Computed values

PET-OMat-S (machine-learned potential) run on Pt3PdBi8 (space group R-3, rhombohedral) (remark: without LO-TO splitting) finished: top optical phonon = 137 cm⁻¹
MACE-MPA-0 (machine-learned potential) run on InCu3O2 (space group R-3m, rhombohedral) (remark: doubtful: it relaxed to a cell whose proportions differ from the given one's by over 8%; without LO-TO splitting) finished: top optical phonon = 610 cm⁻¹
PET-MAD-S 1.6 (machine-learned potential) run on TiTaRu2 (space group P4/mmm, tetragonal) (remark: without LO-TO splitting) finished: top optical phonon = 235 cm⁻¹
GGA-PBE run on Sn2GeSi (space group R3m, rhombohedral) (remark: without LO-TO splitting) finished: top optical phonon = 317 cm⁻¹
SevenNet-0 (machine-learned potential) run on In3PAs2 (space group C2221) (remark: without LO-TO splitting) finished: top optical phonon = 293 cm⁻¹
GGA-PBEsol run on ScInO3 (space group R3c, rhombohedral) (remark: without LO-TO splitting) finished: top optical phonon = 626 cm⁻¹
MACE-MPA-0 (machine-learned potential) run on MnFePtGa (space group F-43m, cubic) (remark: without LO-TO splitting) finished: top optical phonon = 221 cm⁻¹
PET-OMat-S+D3(BJ) (machine-learned potential) run on BiSbSTe2 (space group R3m, rhombohedral) (remark: without LO-TO splitting) finished: top optical phonon = 207 cm⁻¹